Simulation summary

[PBEsol] CsCl-type LiHg, +0.75% [110] uniaxial strain (remark: without LO-TO splitting): top zone-centre optical mode = 282 cm⁻¹